First-principles data

Within HSE06, rock salt calcium oxide is found to have a computed electronic band gap of 5.3 eV. As measured, it has a band gap of 7.0 eV.

Within HSE06, the (101) surface of Hf4AlP (space group P4/mcc) (6.1 Å film) is found to have a computed electronic band gap of 0.0 eV.

Within evGW0@r²SCAN, Pb2SnBr6 (space group C2/m) is found to have a computed electronic band gap of 3.1 eV.

Within GLLB-SC, alpha-tin monosulfide is found to have a computed electronic band gap of 1.4 eV. Experimentally, it has a band gap of 1.09 eV (orthorhombic, 300 K, direct).

Within HSE06, Pb₃Se₂Te (space group C2/m, no. 12) is found to have a computed electronic band gap of 0.8 eV.

Pt₄Sb₆Sr (space group C2/c, no. 15) was studied in TASK, where its computed electronic band gap equals 0.1 eV.

PrAl2Si2 (space group P-3m1) was studied in HSE06, where its computed electronic band gap equals 0.0 eV.

The (112̄0) surface plane of CInTiV (space group P6₃mc, no. 186) (slab thickness = 4.6 Å) was studied in PBEsol, where its computed electronic band gap equals 0.0 eV.